Calculated properties

With r²SCAN, we obtain for tetragonal ScHfFeCu in P4mm, No. 99 an absolute value of the spin moment μS at the Sc site (SOC included) of 0.21 μ_B, an absolute value of the spin moment μS at the Hf site (SOC included) of 0.20 μ_B, an absolute value of the spin moment μS at the Fe site (SOC included) of 1.45 μ_B and a total spin moment M_spin with spin–orbit coupling (SOC) of 0.64 μB per formula unit.